With rev-vdW-DF2, we obtain for the surface reaction HCOOH(ads) → COOH(ads) + H(ads) on Cp-covered Ir(111) (1.9 Cp nm⁻²) (1.61 nm² cell) (remark: not checked against measurements; the layer has a lower arrangement that the search missed) a reaction energy at infinite separation of the adsorbed species of -0.86 eV.

Calculations on CF3C(O)CC(CF3)O* dissociation to CF2C(O)CC(CF3)O* + F* at the (100) surface of rhodium with optB88-vdW//rev-vdW-DF2 (remark: not checked against measurements) yield a reaction energy at infinite separation of the adsorbed species of -0.03 eV.

With rev-vdW-DF2, we obtain for CH3N(CH3)CH2CHN(CH3)CH3* → CH3N(CH3)CHCH2* + N(CH3)2* on Al-terminated NiAl(100) (remark: not checked against measurements) a reaction energy at infinite separation of the adsorbed species of -1.46 eV.